1. aqueous-phase scission of the germanium–silicon bond in Ge(SiH3)(OH)2-SiH3 (a molecular model for SiGe) by the OH⁻ ion, 6 further explicit waters, etchant at 1 mol/L, associative path: ωB97M-V/SMD//B3LYP-D4 (remark: this method missed its lab check) ΔE_elec of the product complex vs. separated reactants -82.9 kJ/mol
2. aqueous-phase oxidation of the germanium–silicon bond in Ge(SiH3)2(OH)-SiH3 (a model cluster for SiGe) using H2O2 as the oxidant along with HCl, 3 further explicit waters, etchant at 1 mol/L, its parts already together, multistep oxidation: ωB97M-V/SMD//B3LYP-D4 (remark: this method missed its lab check) ΔE_elec of the product complex vs. separated reactants -506.7 kJ/mol
3. Si-O bond breaking in silicon oxynitride (modeled by the cluster Si(OH)3-OSi(NH2)3) by H2O with assistance from H3PO4 in aqueous solution, 3 further explicit waters, etchant at 1 mol/L, associative path: ωB97M-V/SMD//B3LYP-D4 (remark: this method missed its lab check) ΔE_elec of the product complex vs. separated reactants -79.6 kJ/mol